Calculated properties

r²SCAN ΔSCF on r²SCAN+rVV10 geometries run on bare rutile TiO2(110), surface Ti atom (bonded to 5 O, and to N of the adsorbate; 1.0 Å below the adsorbate-free surface's top heavy atom) beside the adsorbed product of the step NH3 → NH2* + H* (NH3 dissociates at a bond to H), coverage 0.87 per nm² (remark: its calibration, in a metal, may not carry over; the product may have lower forms; less sure, as electrons probably drifted into a level that the hole pulls down; less sure for a transition metal in a compound) finished: core-level Ti 2p3/2 binding energy (from the vacuum level of the adsorbate-free surface, calibrated to one measured line) = 463.82 eV